First-principles data

LaRuPd2Al4 [R-3m], neutral Al-on-La antisite, 32-atom cell by r²SCAN+SOC -> density of states N(E) averaged over approximately E_F ± 0.4 eV 0.409 states/eV per atom
YCo₉Si₂ [I4₁/amd], Pt_Co (12-fold site), 1 of 18 replaced by r²SCAN -> density of states N(E) averaged over approximately E_F ± 0.4 eV 0.933 states/eV per atom, spin polarisation in the vicinity of the Fermi level -55.49 %, net spin magnetic moment per cell 21.29 μB, largest on-site spin moment 1.409 μB
Y₆NiSn₂ [P6̄2m], Ge_Sn, 1 of 6 replaced by HSE -> density of states N(E) averaged over approximately E_F ± 0.4 eV 0.978 states/eV per atom
Ba₄CaTa₃O₁₂ [Im3̄m] by r²SCAN+D3(BJ) -> density of states N(E) averaged over approximately E_F ± 0.4 eV 0.248 states/eV per atom
Zr₂PtSi₂ [P4/mbm], Au_Pt, 1 of 6 replaced by BEEF-vdW -> density of states N(E) averaged over approximately E_F ± 0.4 eV 0.435 states/eV per atom
Sc₈Te₃Se₅ [Imm2] by GGA-PBEsol -> density of states N(E) averaged over approximately E_F ± 0.4 eV 0.583 states/eV per atom, mixing energy relative to ScTe and ScSe in the P63/mmc structure 43.73 meV/atom
MgTi4N5 [Immm], neutral Ti-on-Mg antisite, 50-atom cell by r²SCAN -> density of states N(E) averaged over approximately E_F ± 0.4 eV 0.324 states/eV per atom
Mg₃HfZr₁₂ [P4/mmm], Ca_Mg (site 1 of 2), 1 of 6 replaced by r²SCAN -> density of states N(E) averaged over approximately E_F ± 0.4 eV 1.115 states/eV per atom
Ti₄Co₇Ge₆ [Im3̄m] by HSE -> density of states N(E) averaged over approximately E_F ± 0.4 eV 0.631 states/eV per atom
Y₂Mn₂Ga₂B [C2/m] by GGA-PBEsol -> density of states N(E) averaged over approximately E_F ± 0.4 eV 0.628 states/eV per atom, modulus of rigidity (Hill average) 60.83 GPa, Young's modulus (Voigt–Reuss–Hill average) 156.0 GPa, ν_VRH 0.282, isotropic aggregate V_P 5.596 km s⁻¹, S-wave velocity of the polycrystalline material 3.084 km s⁻¹
Ca₄Co₈Ga₁₁Ge [Imm2] by AM05 -> density of states N(E) averaged over approximately E_F ± 0.4 eV 0.666 states/eV per atom
ZrNi₂Si₂ [I4/mmm], Zn_Si, 1 of 10 replaced by GGA-PBEsol -> density of states N(E) averaged over approximately E_F ± 0.4 eV 0.643 states/eV per atom
Ti2NbVSi4 [Pmmm], Pb substituting for Ti (next to 4 Nb and 8 Si), 12.5% Pb by rMS-RPBEl -> density of states N(E) averaged over approximately E_F ± 0.4 eV 0.523 states/eV per atom
ZrPdAs [P31m] by r²SCAN+SOC -> density of states N(E) averaged over approximately E_F ± 0.4 eV 0.576 states/eV per atom
Ba₂Mg₄GaSn₃ [C222] by r²SCAN+SOC -> density of states N(E) averaged over approximately E_F ± 0.4 eV 0.328 states/eV per atom
Zr₂InAl [P4/mmm], neutral Al_In, simulation box of 32 atoms by r²SCAN+D3(BJ) (remark: doubtful: the average over energy may be far from the value at the Fermi level itself, and can even change the other way) -> density of states N(E) averaged over approximately E_F ± 0.4 eV 0.623 states/eV per atom
B2 CoFe [Pm-3m], Au substituting for Fe, 1 in 16 by r²SCAN -> density of states N(E) averaged over approximately E_F ± 0.4 eV 0.343 states/eV per atom, spin polarisation in the vicinity of the Fermi level -18.85 %, net spin magnetic moment per cell 72.45 μB, largest on-site spin moment 3.083 μB
TaW3S2Se6 [P-6m2], neutral S interstitial, 48-atom cell by r²SCAN -> density of states N(E) averaged over approximately E_F ± 0.4 eV 0.176 states/eV per atom
Sc₆Ge₂PS₃ [C2/m], neutral S_Ge, simulation box of 36 atoms by HSE03 -> density of states N(E) averaged over approximately E_F ± 0.4 eV 0.252 states/eV per atom
Rb₂NaHgF₆ [Fm3̄m] by DFT-LDA (remark: doubtful: the average over energy may be far from the value at the Fermi level itself, and can even change the other way) -> density of states N(E) averaged over approximately E_F ± 0.4 eV 0.495 states/eV per atom
Zr₆FeAs₂ [P31m], Ga_As, 1 of 6 replaced by r²SCAN -> density of states N(E) averaged over approximately E_F ± 0.4 eV 0.931 states/eV per atom
SrCaPd₄Sn₂ [P6̄m2], Ga_Sn, 1 of 8 replaced by vdW-DF2 -> density of states N(E) averaged over approximately E_F ± 0.4 eV 0.501 states/eV per atom
HfZr₆In [P6̄m2], Ta_Zr (site 1 of 2), Ta doping level: 16.7% by DFT-LDA -> density of states N(E) averaged over approximately E_F ± 0.4 eV 1.087 states/eV per atom
Hf₂V₃Co [R3̄m], neutral Hf_V, simulation box of 24 atoms by GGA-PBEsol -> density of states N(E) averaged over approximately E_F ± 0.4 eV 1.032 states/eV per atom
HfZrTi₂Ni₄Si₄ [Cm] by GGA-PBEsol -> density of states N(E) averaged over approximately E_F ± 0.4 eV 0.694 states/eV per atom, mixing energy relative to HfTiNi₂Si₂ and ZrTiNi₂Si₂ in the Amm2 structure 0.404 meV/atom
Ti₂WMn₃ [P4/mmm], neutral W_Mn (8-fold site), simulation box of 24 atoms by AM05 -> density of states N(E) averaged over approximately E_F ± 0.4 eV 0.714 states/eV per atom, spin polarisation in the vicinity of the Fermi level -12.41 %, net spin magnetic moment per cell 2.184 μB, largest on-site spin moment 0.736 μB
ScGe2BiSe5 [P3m1] by DFT-LDA -> density of states N(E) averaged over approximately E_F ± 0.4 eV 0.228 states/eV per atom
Hf4ZnGa [P4/mcc], Cd substituting for Ga, 1 in 4 by vdW-DF3-opt1 -> density of states N(E) averaged over approximately E_F ± 0.4 eV 1.037 states/eV per atom
gamma-Ni₃₁Si₁₂, neutral V_Si (site 5 of 5), simulation box of 43 atoms by r²SCAN -> density of states N(E) averaged over approximately E_F ± 0.4 eV 0.721 states/eV per atom
Fe₂Ir₄Pt₃ [C2/m] by r²SCAN (remark: not the ground state) -> density of states N(E) averaged over approximately E_F ± 0.4 eV 0.879 states/eV per atom, spin polarisation in the vicinity of the Fermi level 1.23 %, largest on-site spin moment 3.389 μB
In₃Al₂N₄As [Cm] by r²SCAN -> density of states N(E) averaged over approximately E_F ± 0.4 eV 0.059 states/eV per atom
LiCu₃MnSe₄ [P4̄3m] by OFR2 -> density of states N(E) averaged over approximately E_F ± 0.4 eV 0.451 states/eV per atom, spin polarisation in the vicinity of the Fermi level 77.65 %, largest on-site spin moment 3.315 μB